Simulation summary

[r2SCAN+rVV10] AlN(0001) with θ(NH2) = 0.75 and θ(NH3) = 0.25 per top-layer Al atom, MoO2Br2 adsorbed, 1.00 nm² surface unit cell (remark: includes a surface proton's move; the polar slab has an unscreened field): shortest distance from the molecule's Mo to the surface's N = 1.81 Å, shortest distance from the molecule's O to the surface's H = 1.55 Å, percentage elongation of the most stretched Mo-Br bond of the adsorbate = 18 %, total Bader charge of the adsorbed molecule = -0.77 e
[r2SCAN+rVV10] bare (100) face of TiN, MoO2Cl2 adsorbed on a full inhibitor layer of hexamethyldisilazane (bound by SiMe3(NHSiMe3) → Si2C6H18N* + ½ H2; 1.7 per nm²), less one molecule per cell,, 1.78 nm² surface unit cell (remark: its electronic state is in doubt): shortest distance from the molecule's Mo to the surface's N = 2.04 Å, shortest distance from the molecule's O to the surface's Ti = 1.92 Å, vertical distance of the precursor's Mo above the undisturbed layer's highest heavy atom = -3.1 Å, total Bader charge of the adsorbed molecule = -1.67 e